Calculations on a Ga atom (bonded to 4 O; 3.72 Å from the defect) at an O vacancy holding two H (charge 0; as two H on metals; the missing O was bonded to 2 In, 1 Ga and 1 Zn; nearest metals Ga at 1.8 Å, In at 2.2 Å, In at 2.3 Å, Zn at 2.3 Å and In at 3.6 Å) in melt-quenched amorphous InGaZnO₄ (quench rate 270 K/ps) with HSE06 on r2SCAN geometries (remark: such values missed their lab check; a learned potential made the glass) yield a C_Q(⁷¹Ga) of 12.2 MHz.